[LDA] C5H8N4O4 [Cc], P = 6 GPa: hole effective mass m_h* harmonically averaged over directions = 2.232 m_0